DFT results

formula	space group	theory	modulus of rigidity (Hill average) [GPa]	Young's modulus (Voigt–Reuss–Hill average) [GPa]	elastic stiffness constant C11 [GPa]	elastic stiffness constant C12 [GPa]	elastic stiffness constant C13 [GPa]	elastic stiffness constant C33 [GPa]
LiRuS3	R-3	SevenNet-l3i5 (machine-learned potential)	15.94	42.98	95.51	57.14	34.39	41.45
Ag3Pd2Ti3	R-3m, no. 166	SevenNet-l3i5 (machine-learned potential)	34.81	96.17	206.3	125.5	86.37	208.9